HfZrV2Te8 (space group P2/m, no. 10) was studied in LAK, where its net magnetic moment μ equals 0.2 μ_B/atom. NiAs-type iron telluride was studied in GGA-PBE, where its net magnetic moment μ equals 0.9 μ_B/atom. Within GGA-PBEsol, the (010) surface of Cd2MnS3 (space group Imm2) (6.0 Å film) is found to have a net magnetic moment μ of 0.8 μ_B/atom. MgCoF4(010) (space group Cmmm, no. 65) (6.6 Å film) was studied in PBE+U, where its net magnetic moment μ equals 0.5 μ_B/atom. Gd2LuScO6 (space group P21/c, no. 14) was studied in GGA-PBE, where its net magnetic moment μ equals 1.4 μ_B/atom. A thin film exposing the (10-10) face of AgTiGe (about 12 Å thick (on the ordered crystal's own axes), with Pd for the outermost Ag) was studied in r²SCAN, where its net magnetic moment μ equals 0.3 μ_B/atom. CoCu3(110) (space group P4/mmm, no. 123) (7.0 Å film) was studied in GGA-PBEsol, where its net magnetic moment μ equals 0.4 μ_B/atom. TiTaO4 (space group I41md, no. 109) was studied in HSEsol, where its net magnetic moment μ equals 0.2 μ_B/atom.